Simulation summary

- Sc2AlP3 [P-6m2, no. 187], at 10 gigapascals: PET-OMAD-S (machine-learned potential) volume 16.3 Å3/atom